Simulation summary

Crystal & Space group & System & Method & Remark & Result \\
\hline
TaCo3 & I4/mmm & Ir substituting for Co (site 3 of 3), 1 in 24 & hybrid DFT (HSE06) & - & electronic density of states near the Fermi level (within about 0.4 eV) 0.452 states/eV per atom \\
MgGa & P-6m2 & Si substituting for Ga, 1 in 18 & DFT-PBEsol & doubtful & electronic density of states near the Fermi level (within about 0.4 eV) 0.353 states/eV per atom \\
MnFeGe(100) surface & Pnma & 12.8 Å film & hybrid DFT (HSE06) & - & workfunction 3.42 eV \\
half-Heusler TiIrAs & F-43m & - & DFT (r2SCAN) & - & cell volume per atom 17.2 Å3/atom \\
Fe₂AlGe & Fm3̄m & iron-site chromium (Cr_Fe), 1 in 16 & DFT-PBEsol & doubtful & M_tot per cell 3.198 Bohr magnetons \\
Zr₆PdSe₂ & P6̄2m & - & HISS & - & calculated Eg 0.00 eV \\
Ca₆NiAs₂(101̄0) surface & P6̄2m & 13.6 Å film & r2SCAN+rVV10 & - & electronic density of states near the Fermi level (within about 0.2 eV) 0.450 states/eV per atom \\
Sc2CS & P63/mmc & (11-20) surface, 5.1 Å film & r2SCAN+rVV10 & - & electron affinity χ 3.44 eV \\
Zr₂IrPtSi₂ & Pmn2₁ & - & MACE-MPA-0 (machine-learned potential) & - & bulk elastic modulus 193 GPa \\
PbCuF₄(100) surface & C2/m & 11.7 Å film & optPBE-vdW & doubtful: it includes the strain energy of another functional's geometry & E_surf 0.40 J/m^2 \\
ordered Mg₀.₅Hg₀.₅Se & P2₁/m & neutral mercury self-interstitial (Hgᵢ), 32-atom cell & DFT (r2SCAN) & - & largest atomic shift in the host crystal 1.337 Å \\
SrP & P6̄2m & phosphorus-site sulfur (S_P) (site 1 of 2), 1 in 18 & r2SCAN+SOC & doubtful: it includes the strain energy of another functional's geometry & ΔE_sub -0.61 eV \\
CuP₂BiSe₆ & R3̄ & ultrathin sheet, 2 layers & vdW-DF-cx & - & orientationally averaged effective hole mass (harmonic average) 0.993 m₀ \\
double perovskite strontium aluminum niobate & - & - & r2SCANh & - & calculated largest energy gap near the Fermi level 4.298 eV; calculated HOMO-LUMO energy gap ΔEHL 4.298 eV \\
manganese mononitride(110) surface & I4/m & 5.3 Å film & DFT (r2SCAN) & - & workfunction 5.25 eV \\
Ti₂CSi MAX phase & - & silicon-site gallium (Ga_Si), 1 in 8 & DFT-PBEsol & - & electronic density of states near the Fermi level (within about 0.4 eV) 0.365 states/eV per atom \\